First-principles data

uncovered (100) face of Si₀.₅Ge₀.₅, reconstructed into asymmetric dimers with primitive (2×2) periodicity, O atom (bonded to 2 Si of the surface) of adsorbed atomic O, coverage 0.82 per nm² | r2SCAN+rVV10 (remark: one random arrangement of the alloy; a bond of the surface opens) | shortest O–Si bond length to the surface: 1.62 Å | longest O–Si bond length to the surface: 1.68 Å | height z (z = 0 at the top heavy atom of the adsorbate-free surface): -0.6 Å